Calculated properties

When RhAgCd2 in Fm-3m, no. 225 (on the lattice of AuAgCd2) is calculated with DFT-PBE, the lowest optical phonon at the zone centre (negative if imaginary) is 69.75 cm⁻¹.
We ran MACE-MPA-0 (machine-learned potential) on Ca3Ru2O7 in I4/mmm, no. 139 and found that its lowest optical phonon at the zone centre (negative if imaginary) is -118.6 cm⁻¹.
We ran MACE-MPA-0 (machine-learned potential) on W6IrPt in P4/mmm and found that its lowest optical phonon at the zone centre (negative if imaginary) is 56.06 cm⁻¹.
When ordered GeS0.5Se0.5 in C2/m, no. 12 is calculated with MACE-MPA-0 (machine-learned potential), the lowest optical phonon at the zone centre (negative if imaginary) is -68.53 cm⁻¹.
When NiO in P42/mmc, no. 131 (+2% uniaxial strain along [100]) is calculated with DFT-PBEsol, the lowest optical phonon at the zone centre (negative if imaginary) is 212.3 cm⁻¹.
When ordered Si2.5Ge0.5C2 in Cm, no. 8 is calculated with PET-OMAD-S (machine-learned potential), the lowest optical phonon at the zone centre (negative if imaginary) is 133.8 cm⁻¹.
We ran DFT-PBE on AgAl3 in Pm-3m (on the lattice of CuAl3) and found that its lowest optical phonon at the zone centre (negative if imaginary) is 130.9 cm⁻¹.
When ordered Hf0.5Ti0.5O2 in I-4m2, no. 119 (+2.4% biaxial strain in the (001) plane) is calculated with MACE-MPA-0 (machine-learned potential), the lowest optical phonon at the zone centre (negative if imaginary) is -215.0 cm⁻¹.
We ran DFT-PBE on Ge5SiN8 in I-4 and found that its lowest optical phonon at the zone centre (negative if imaginary) is 153.5 cm⁻¹, its mean electronic relative permittivity is 5.668, its long-wavelength refractive index (mean over directions) is 2.381 and its birefringence (extraordinary less ordinary index) is -0.005.
When LaZn2 in P6/mmm, no. 191 (+0.75% shear strain between [1-100] and [0001]) is calculated with DFT-PBEsol, the lowest optical phonon at the zone centre (negative if imaginary) is 119.4 cm⁻¹.
We ran SevenNet-l3i5 (machine-learned potential) on Ag3Cu9Sn4 in Pm, no. 6 and found that its lowest optical phonon at the zone centre (negative if imaginary) is 38.82 cm⁻¹.
When ordered K0.5Li0.5TaO3 in R3, no. 146 is calculated with SevenNet-l3i5 (machine-learned potential), the lowest optical phonon at the zone centre (negative if imaginary) is 71.16 cm⁻¹.
We ran PET-MAD-S 1.6 (machine-learned potential) on W3MoO12 in Pmm2 (+1.6% biaxial strain in the (001) plane, other dimensions held) and found that its lowest optical phonon at the zone centre (negative if imaginary) is -229.9 cm⁻¹.
When ordered Sn3PbS0.5Se2.5Te in Pm, no. 6 is calculated with PET-OMat-S (machine-learned potential), the lowest optical phonon at the zone centre (negative if imaginary) is 14.90 cm⁻¹.
We ran DFT-PBE on galena (PbS) (+0.75% uniaxial strain along [001]) and found that its lowest optical phonon at the zone centre (negative if imaginary) is 39.12 cm⁻¹.
We ran WC on In2O in Pn-3m, no. 224 and found that its lowest optical phonon at the zone centre (negative if imaginary) is -90.55 cm⁻¹.
When Hg2NBr in R3m (at 4 GPa) is calculated with PBE+D3(BJ), the lowest optical phonon at the zone centre (negative if imaginary) is 11.77 cm⁻¹.
When a sheet of GaTe (+6% biaxial strain in its plane) is calculated with WC, the lowest optical phonon at the zone centre (negative if imaginary) is 42.52 cm⁻¹.
When SnGe2SiO8 in Cmm2 is calculated with PET-MAD-S 1.6 (machine-learned potential), the lowest optical phonon at the zone centre (negative if imaginary) is 162.5 cm⁻¹.
When RbPb2PBr2 in P-6m2, no. 187 (-1% biaxial strain in the (0001) plane) is calculated with RPBE, the lowest optical phonon at the zone centre (negative if imaginary) is 32.95 cm⁻¹.
We ran DFT-PBEsol on ordered Hg0.5Cd0.5Se in P3m1, no. 156 and found that its lowest optical phonon at the zone centre (negative if imaginary) is 26.04 cm⁻¹.
We ran GFN1-xTB (tight binding) on ordered PbSe0.5Te0.5 in R-3m, no. 166 (+0.5% biaxial strain in the (0001) plane) and found that its lowest optical phonon at the zone centre (negative if imaginary) is -48.00 cm⁻¹.
When Hf2NbTa2C5 in Imm2 is calculated with PET-OMAD-S (machine-learned potential), the lowest optical phonon at the zone centre (negative if imaginary) is 103.2 cm⁻¹.
When Ga4Al3P3As4 in R3m, no. 160 is calculated with PET-MAD-S 1.6 (machine-learned potential), the lowest optical phonon at the zone centre (negative if imaginary) is 38.14 cm⁻¹.